Simulation summary

| formula | space group | experiment | theory | energy of formation [eV/atom] |
|---|---|---|---|---|
| BaCu2O2 | I41/amd | - | r2SCANh | -1.52 |
| LaF3 | I4/mmm | LaF3 (P-3c1): formation enthalpy -1732 kJ/mol, or -4.488 eV/atom | DFT-r2SCAN | -4.37 |
| O8Sn2Ti3 | R-3m, no. 166 | - | r2SCAN+rVV10 | -2.70 |
| Cs3Al2F9 | P-6m2 | - | DFT-r2SCAN | -3.53 |
| CoCs2Mn2S4 | C222, no. 21 | - | DFT-r2SCAN | -1.15 |
| BGaS4Zn | I-4, no. 82 | - | HSEsol | -0.70 |
| Ac5SbSe4 | R-3m, no. 166 | - | r2SCAN+rVV10 | -2.03 |
| Li2SrCl4 | I-42m | - | r2SCAN+rVV10 | -2.33 |